Calculations on AlCoNi (P3m1) with EAM (force field) (remark: doubtful: it relaxed to a cell whose proportions differ from the given one's by over 8%; without LO-TO splitting) yield a highest zone-center phonon of 268 cm-1.
With LDA, we obtain for N2NbTi (C2/m) (remark: without LO-TO splitting) a highest zone-center phonon of 617 cm-1.
Calculations on AlN3Sc2 (P-3m1) with LDA (remark: without LO-TO splitting) yield a highest zone-center phonon of 712 cm-1.
Calculations on Br6OsRb2 (Fm-3m) with MACE-MPA-0 (machine-learned potential) (remark: without LO-TO splitting) yield a highest zone-center phonon of 202 cm-1.